Calculated properties

formula	space group	case	functional	result
quaternary Heusler MnCoNiSn	-	+1% equibiaxial strain in (001)	LDA	density of electronic states g(E) within roughly 0.2 eV on either side of the Fermi level 0.928 states/eV per atom; Fermi-surface average of v_F 3.096 10⁵ m/s; spin polarization around the Fermi energy -42.30 %; largest atomic spin magnetic moment 3.311 μB
TaWRu4Pt2	C2/m, #12	-	PBEsol	density of electronic states g(E) within roughly 0.2 eV on either side of the Fermi level 0.716 states/eV per atom; VRH shear modulus G 184.3 GPa; E_VRH 464.5 GPa; isotropic Poisson ratio (VRH) 0.260; longitudinal sound speed in the polycrystalline material 5.830 km/s; v_t (polycrystal) 3.318 km/s